First-principles data

RPBE run on CuEuGa3 [#107], (112) surface plane finished: barrier to splitting gaseous H2 in RPBE = 0.81 eV, energy of H2's fragments side by side in RPBE = 0.18 eV, transition-state energy for splitting H2 in RPBE = 0.81 eV